Simulation summary

[HSE06] Ca2TeCl2(11-20) surface [P-3m1], 9.0 Å slab: calculated band-gap energy = 3.39 eV